Computed values

[DD-r2SCAN + one-dimensional multiphonon theory with HSE06 coupling] rutile (titanium dioxide), substitutional Mn on the Ti site, net magnetization 3 μB (q = 0), 4 μB (q = -1) (remark: depends on the cell's size; the host also self-traps holes; other routes probably dominate; such values missed their lab check badly, and real capture can be far faster): σp (direct multiphonon, 300 K, q = -1) = 1.6e-20 cm²
[PBEsol on HSE06 geometries] monoclinic zirconia (space group P2_1/c, monoclinic), Nb–C defect pair (Nb_Zr–C_O), charge -2, spin 1/2, on the O site with 4 Zr at a mean 2.21 Å, about C1 symmetry, nucleus: O with 3 Zr at 2.14 to 2.25 Å and 1 Nb at 2.20 Å, 2.2 Å from the atom with the most spin: ¹⁷O isotropic hyperfine coupling constant = -1.07 MHz, anisotropic ¹⁷O hyperfine coupling constant b (A∥ = a + 2b) = -3.87 MHz, ¹⁷O quadrupolar coupling constant CQ = -1.17 MHz, Voronoi atomic spin population ρ = 0.036 electrons
[HSE06 ΔSCF on r2SCAN geometries] 2H-aluminum nitride, Hf–Ga defect pair (Hf_Al–Ga_Al), charge +1, atom: Hf with 5 N at 2.02 to 2.91 Å, part of the defect (remark: such values missed their lab check, which had only other elements; the frozen core may make Hf's shifts 10 to 20% too large): ΔEB(Hf 4f) relative to Hf_Al (q = +1) = -0.07 eV
[PBEsol] rhombohedral LaAlO3 (space group R-3c), Ag migration by the interstitial mechanism, path: the lowest for long-range travel, charge +1 (remark: not checked against measurements): migration energy barrier = 1.29 eV
[PBE0-D3(BJ)/SMD//B3LYP-D4] the aqueous oxidation of the Ge-Ge bond of Ge(GeH3)2(OH)-GeH3 (a cluster model of germanium) by H2SO5, 3 further explicit waters, etchant at 1 mol/L, its parts already together, one-step oxidation (remark: this method missed its lab check): G(reactant complex) − G(separated reactants) at 25 °C = 1.1 kJ/mol, ΔG‡ (separated-reactant reference), 2 Ge-O bonds form while Ge-Ge and O-O break and H transfers, 25 °C = 84.5 kJ/mol, G_rel of the product complex (25 °C, reference: infinitely separated reactants) = -369.4 kJ/mol
[PBE0-D3(BJ)/SMD//B3LYP-D4] the aqueous cleavage of the Ge-Si bond of Ge(SiH3)(OH)2-SiH3 (a cluster model of SiGe) by water, 4 further explicit waters, in pure water, an alternative to the lowest path found, direct path with no adduct (remark: this method missed its lab check; ωB97M-V's barriers for Ge and SiGe are far above those from measured etch rates): overall free-energy barrier ΔG‡ (25 °C, largest climb from the reactants or any earlier minimum) = 145.2 kJ/mol
[binary-encounter-Bethe (BEB) theory on G0W0 levels//ωB97X-D3(BJ)] gaseous IrMeF3, name: trifluoro(methyl)iridium (remark: not checked against measurements; a ground state's spin is unsure): total electron impact ionisation cross-section at 100 eV = 11.8 Å², total electron impact ionisation cross-section at 200 eV = 10.4 Å², total electron impact ionisation cross-section at 500 eV = 6.60 Å², total electron impact ionisation cross-section at 1000 eV = 4.14 Å²
[r2SCAN+rVV10//rev-vdW-DF2] reaction Ru(EtCp)2* + H* → Ru(EtCp)* + EtCpH* on Al/Ru-terminated RuAl(110), EtCpH: 1-ethylcyclopentadiene (remark: this method puts whole depositions too far uphill; the slab's lower magnetic state isn't used): ΔEr (each adsorbed species calculated separately) = -1.43 eV
[one-shot HSE06 on r2SCAN+rVV10 orbitals and geometries] a free-standing (100) film of 6 cation layers cut from polar orthorhombic (Pca21) HfO2, polar axis c, 1×2 cell, bare, doped with 1 N for O and 1 F for O per 51 Å² cell, dopants in the middle layers (remark: not checked against measurements; the doped film is only metastable; the k-mesh can miss a band edge): depth of the valence band maximum below the higher of the two surface vacuum levels = 8.40 eV, ionisation energy I measured to the lower of the slab's two vacuum levels = 8.28 eV, depth of the conduction band minimum below the higher of the two surface vacuum levels = 3.03 eV, electron affinity χ at the face with the lower vacuum level = 2.91 eV, calculated band gap (counting any surface states) = 5.37 eV
[rev-vdW-DF2] atomic O on the Si-terminated tetragonal MoSi2(112) surface, the most weakly bound atom of an adsorbed layer of 9.7 O atoms/nm² (8 per cell), with the others left on the surface, most stable site (remark: the layer reconstructs the surface, and other reconstructions may be lower; metastable, as a structure with another adatom moved lies lower): Δr_max of the host atoms (due to all O in the cell) = 1.44 angstrom, E_strain of the host lattice (whole cell, due to all O atoms) = 5.66 eV
[LAK ΔSCF on r2SCAN geometries] amorphous oxide with a metal composition of In:Ga:Zn = 1:2:1, O atom (neighbours Ga at 1.82 Å (which has 4 O), Ga at 1.89 Å (4 O), Ga at 2.23 Å (5 O); 3.09 Å from the defect) at an O vacancy holding one H (charge -1; as H on metal; the missing O was bonded to 1 In and 2 Zn; nearest metals Zn at 1.7 Å, Zn at 1.9 Å, In at 2.3 Å, Ga at 3.3 Å and Ga at 3.7 Å) (remark: not checked against measurements; a learned potential made the glass; metals trap two of the electrons, and in HSE06 such forms are almost never as stable as charge +1; without the cell's charged background, about 0.2 eV higher per unit of positive charge): O 1s core-level binding energy shift relative to the O average in the defect-free film = 0.51 eV
[r2SCAN] Ti2CN (space group I41/amd), Nb migration by the vacancy mechanism, an ordered alloy, on Ti's site, paired with a vacancy of Ti (remark: this method missed its lab check; diffusion in real samples may be far faster): diffusion activation energy at the equilibrium vacancy concentration, bulk Ti reference = 10.18 eV
[r2SCAN] amorphous indium gallium oxide with an atomic In:Ga ratio of 2:1, Ga atom (bonded to 4 O; 3.52 Å from the defect) at interstitial H (charge -1; as a hydroxyl; nearest metals Ga at 2.4 Å, In at 2.5 Å, In at 2.7 Å, In at 2.9 Å and In at 3.0 Å) (remark: not checked against measurements; a learned potential made the glass; the structure isn't a minimum in HSE06; it may ionize in a larger cell; metals trap two of the electrons, and in HSE06 such forms are almost never as stable as charge +1; without the cell's charged background, about 0.2 eV higher per unit of positive charge; with the core hole its sign may differ): initial-state Ga 1s core-level shift (CLS) from the mean Ga binding energy in the defect-free film = -0.23 eV, change in the atom's initial-state Ga 1s binding energy on introducing the defect = -0.25 eV
[r2SCAN molecular dynamics] (110) surface of tungsten, initially bare, with 10.6 hydrogen atoms added per square nanometer, recoil ejection of H from the surface, single recoil event of 3.454 eV, outermost H knocked outward at 0° to the surface normal, 3 H-W bonds to the substrate, 0.85 nm² supercell at 0 K: potential energy change at 2.15 fs = 0.56 eV, potential energy change at 4.65 fs = 1.61 eV, potential energy change at 7.95 fs = 2.54 eV, potential energy change at 12.65 fs = 2.95 eV, potential energy change at 18.82 fs = 3.12 eV
[ωB97M-V/SMD//B3LYP-D4] oxidation of Si(SiH3)2(OH)-H at its Si-H bond by H2O2 with added HCl in aqueous solution (cluster model of Si), 3 additional explicit water molecules, 1 M preassociated etchant, stepwise oxidation (remark: this method missed its lab check; the change with temperature is unreliable): overall free-energy barrier ΔG‡ (80 °C, largest climb from the reactants or any earlier minimum) = 114.0 kJ/mol, log10 of the per-bond transition state theory rate in s⁻¹ at 80 °C with 1 M preformed etchant complex = -4.0
[r2SCAN] one additional C atom incorporated in an amorphous Ti35Si22N43 matrix, one cell, ground-state site, nearby Si at 1.85, 1.85, 1.86 and 1.88 Å (remark: a most stable site has a host atom moved to another place, and a lower one may have been missed; a learned potential made the glass): atoms-in-molecules (AIM) net charge on the C atom = -2.75 e, approximate V̄_C per atom = 5.2 Å^3, C-induced change in total cell magnetization = -2.04 Bohr magnetons, max. displacement u_max of the host atoms (reached by N) = 3.21 angstrom